Simulation summary

We ran PBEsol on NbW2AlN4 (space group P3m1) (remark: without LO-TO splitting) and found that its maximum zone-center phonon frequency (no LO-TO splitting) is 753 cm^-1.

We ran MS0 on a (010)-oriented In2CrTeO8 surface (space group Cmmm) (6.9 Å thick layer) and found that its conduction band minimum below the vacuum level is 6.3 eV.

We ran r2SCAN+SOC on Cl substituting for N (next to 3 Hf and 3 Zr) in Hf3Zr4TiN8 (space group R-3m) (1 in 16) and found that its N(E) within ~0.4 eV of EF is 0.345 states/eV per atom.

When a (001)-oriented FePt2 surface (space group I4/mmm) (11.3 Å thick layer) is calculated with HSE12s (remark: doubtful), the work function φ is 5.3 eV.